DFT results

With r2SCAN on HSE06 geometries, we obtain for the point defect Os$_\text{C}$ in C (carbon) (space group #227) (charge +1, spin 1/2, about D2d symmetry, nucleus: C with 4 C at 1.54 to 1.56 Å, 2.97 Å from the atom with the most spin, mean of 8 alike) (remark: another electronic state than HSE06's; in a test radical the isotropic part was over 25% off the all-electron value) a ¹³C isotropic hyperfine parameter a$_{iso}$ of -0.95 MHz and a ¹³C anisotropic hyperfine parameter b (A∥ = a + 2b) of 0.67 MHz. Calculations on an Al$_\text{Si}$-Cl$_\text{C}$ pair in 4H-carborundum (4H polytype, charge +1, spin 1/2, on the hexagonal site of C and the hexagonal site of Si, about Cs symmetry, nucleus: C with 4 Si at 1.86 to 1.90 Å, 4.37 Å from the atom with the most spin, mean of 2 alike) with r2SCAN on HSE06 geometries (remark: in a test radical the isotropic part was over 25% off the all-electron value) yield a ¹³C isotropic hyperfine parameter a$_{iso}$ of 23.3 MHz and a ¹³C anisotropic hyperfine parameter b (A∥ = a + 2b) of 1.09 MHz.